At the DFT (PBEsol) level, the (110) surface of TaNbRu₂ intermetallic (P4/mmm, tetragonal) (6.4-Å-thick slab) shows a density of states within about 0.2 eV of the Fermi level of 0.830 states/eV per atom.

At the DFT (PBE) level, a thin (001)-oriented layer of strontium iron oxide Sr₂FeO₄ (≈12-Å-thick layer with the outermost Sr substituted by Mg, indices in the ordered crystal's lattice basis) shows a density of states within about 0.2 eV of the Fermi level of 0.179 states/eV per atom and a largest spin moment on one atom of 2.609 μB.

According to DFT (PBEsol), Zr₂CN(110) (P4/mmm, tetragonal) (13.8-Å-thick slab) has a density of states within about 0.2 eV of the Fermi level of 0.259 states/eV per atom.

At the AM05 level, Ge (remark: doubtful) shows a density of states within about 0.2 eV of the Fermi level of 0.015 states/eV per atom.

According to DFT (PBE), a (10-10) film of PtPb (about 11 Å thick, with Sn for the outermost Pb) (remark: doubtful: the k-mesh, or the interpolation on it, may be too coarse) has a density of states within about 0.2 eV of the Fermi level of 0.552 states/eV per atom.

According to DFT (PBEsol), the potassium iron arsenide KFe₂As₂ (I4/mmm, tetragonal) has a density of states within about 0.2 eV of the Fermi level of 0.867 states/eV per atom, a spin polarisation near the Fermi level of -66.77 % and a largest spin moment on one atom of 0.977 μB.

According to optB86b-vdW, the (11-20) surface of titanium chromium carbide TiCrC₂ (R-3m, rhombohedral) (5.9-Å-thick slab) (remark: doubtful) has a density of states within about 0.2 eV of the Fermi level of 0.586 states/eV per atom.

At the PW91 level, the (11-20) surface of MoP (P-6m2) (8.1 Å film) shows a density of states within about 0.2 eV of the Fermi level of 0.955 states/eV per atom.

According to DFT (PBEsol), a thin (110)-oriented layer of NaBi intermetallic (film thickness ~14 Å, {100}-oriented with respect to the parent cubic axes, Cd in place of the outermost Na) (remark: doubtful) has a density of states within about 0.2 eV of the Fermi level of 0.469 states/eV per atom.

According to DFT (PBE), the (100) surface of cobalt platinum germanide CoPtGe₂ (Pmn2₁, orthorhombic) (3.6-Å-thick slab) has a density of states within about 0.2 eV of the Fermi level of 0.971 states/eV per atom.

According to PW91, the (100) surface of Pd2GeSi (P21) (9.9 Å film) has a density of states within about 0.2 eV of the Fermi level of 0.341 states/eV per atom.

According to DFT (PBEsol), the (010) surface of tantalum vanadium hydride TaVH (Cm, monoclinic) (4.8-Å-thick slab) has a density of states within about 0.2 eV of the Fermi level of 1.053 states/eV per atom.

At the DFT (PBEsol) level, the (0001) surface of α-Zr (P63/mmc) (12.8 Å film) shows a density of states within about 0.2 eV of the Fermi level of 1.253 states/eV per atom.

At the DFT (PBE) level, anti-NiAs-type NbN shows a density of states within about 0.2 eV of the Fermi level of 0.203 states/eV per atom and a mean Fermi velocity of 4.556 10⁵ m/s.

At the DFT (PBEsol) level, L11 CuNi(10-10) (R-3m, rhombohedral) (5.0-Å-thick slab) shows a density of states within about 0.2 eV of the Fermi level of 1.154 states/eV per atom, a spin polarisation near the Fermi level of -57.36 % and a largest spin moment on one atom of 0.562 μB.

According to DFT (PBEsol), Au₃CuIn₂ intermetallic (P4mm, tetragonal) has a density of states within about 0.2 eV of the Fermi level of 0.308 states/eV per atom.

At the DFT (PBE) level, HfTi2N3 (P-3m1) shows a density of states within about 0.2 eV of the Fermi level of 0.370 states/eV per atom.

According to BLYP, HfMoN2 (P-6m2) has a density of states within about 0.2 eV of the Fermi level of 0.631 states/eV per atom and a mean Fermi velocity of 2.801 10⁵ m/s.

At the r2SCAN+SOC level, W₃GeSi₅(100) (Fmm2, orthorhombic) (6.8-Å-thick slab) shows a density of states within about 0.2 eV of the Fermi level of 0.658 states/eV per atom.

At the DFT (PBEsol) level, the (100) surface of ruthenium boride RuB₂ (Pmmn, orthorhombic) (4.3-Å-thick slab) shows a density of states within about 0.2 eV of the Fermi level of 0.455 states/eV per atom.

At the DFT (LDA) level, a free-standing 2D crystal of 2H-NbS₂ (P6₃/mmc, hexagonal) (4-layer slab) shows a density of states within about 0.2 eV of the Fermi level of 0.858 states/eV per atom.

According to r2SCAN+rVV10, the (010) surface of Ni₃Sn₃Bi intermetallic (Cm, monoclinic) (4.1-Å-thick slab) has a density of states within about 0.2 eV of the Fermi level of 0.656 states/eV per atom.

According to DFT (PBEsol), WTiGe₂Si₂(100) (C2, monoclinic) (4.2-Å-thick slab) has a density of states within about 0.2 eV of the Fermi level of 0.604 states/eV per atom.

According to DFT (LDA), a sheet of HfTiS2Se2 (Pm) (2 layers) (remark: doubtful) has a density of states within about 0.2 eV of the Fermi level of 0.128 states/eV per atom.

According to DFT (LDA), the titanium lead bismuth oxide Ti₂PbBiO₆ (R3, rhombohedral) has a density of states within about 0.2 eV of the Fermi level of 0.341 states/eV per atom.

According to WC, rutile IrO₂ has a density of states within about 0.2 eV of the Fermi level of 0.480 states/eV per atom.

At the DFT (LDA) level, a thin (0001)-oriented layer of Pb (roughly 15 Å in thickness, outermost Pb sites occupied by Sb) shows a density of states within about 0.2 eV of the Fermi level of 0.633 states/eV per atom.

According to DFT (PBE), the (111) surface of nickel silicide NiSi₂ (Fm-3m, cubic) (9.3-Å-thick slab) has a density of states within about 0.2 eV of the Fermi level of 0.341 states/eV per atom.

According to DFT (PBEsol), Pt2Mo-type Ni₂V(001) (Immm, orthorhombic) (15.0-Å-thick slab) has a density of states within about 0.2 eV of the Fermi level of 1.090 states/eV per atom.

According to DFT (PBE), the (11-20) surface of FeNi intermetallic (P-6m2, hexagonal) (5.0-Å-thick slab) has a density of states within about 0.2 eV of the Fermi level of 1.040 states/eV per atom, a spin polarisation near the Fermi level of -63.83 % and a largest spin moment on one atom of 2.968 μB.

According to DFT (PBE), the (110) surface of hafnium zirconium nitride HfZrN₂ (P4/mmm, tetragonal) (6.8-Å-thick slab) has a density of states within about 0.2 eV of the Fermi level of 0.338 states/eV per atom.

According to LDA (VWN), hcp Fe(0001) (7.7-Å-thick slab) (remark: doubtful) has a density of states within about 0.2 eV of the Fermi level of 1.680 states/eV per atom.